Calculated properties

Compound & Symmetry & Method & Result \\
\hline
VH$_2$P$_3$O$_{10}$ & No. 14 & r2SCAN+U & saturation magnetization 0.12 T \\
BaCuF$_6$ & No. 166 & DFT (r2SCAN) & saturation magnetization 0.11 T; spin polarization at the Fermi level 100 % \\
Na$_5$AmNbP$_4$ & No. 9 & DFT (r2SCAN) & saturation magnetization 0.30 T \\
VCo3In2 & P4/mmm & DFT (r2SCAN) & saturation magnetization 0.028 T; spin polarization at the Fermi level 12 % \\
Sr$_2$CdTcO$_6$ & No. 2 & DFT (r2SCAN) & saturation magnetization 0.086 T; spin polarization at the Fermi level 100 % \\
Na$_3$Co$_2$SbO$_6$ & No. 12 & r2SCAN+U & saturation magnetization 0.53 T \\
Ag$_3$Ni$_2$PtO$_6$ & No. 12 & r2SCAN+U & saturation magnetization 0.24 T; spin polarization at the Fermi level 100 % \\
C$_{12}$H$_{16}$CuN$_2$O$_8$ & No. 2 & r2SCAN+rVV10 & saturation magnetization 0.035 T \\